DFT results

* amorphous InGaZnO4 (a-InGaZnO4), mean spectrum of 8 random O atoms, defect-free, quenched sample 1, 1 eV broadening, energy scale calibrated to ZnO's measured peak: r2SCAN with a full core hole (remark: not checked against measurements; a learned potential made the glass) O K-edge peak absorption cross section (single peak) 0.94 Mb
* amorphous In-Ga oxide (In:Ga = 1:1), O atom (neighbours Ga at 1.83 Å (which has 4 O), Ga at 1.86 Å (4 O), Ga at 1.96 Å (5 O)), defect-free, quenched sample 3, 1 eV broadening, energy scale calibrated to ZnO's measured peak: LAK with a full core hole on r2SCAN geometries (remark: not checked against measurements; a learned potential made the glass) σ_peak (O K-edge absorption, 1st of 2 peaks) 1.31 Mb, O K-edge XANES peak height (absolute cross section, 2nd of 2 peaks) 0.42 Mb